Computed values

1. RaBrCl (#62), (011) slab: r2SCAN+rVV10 surface energy 0.33 J/m2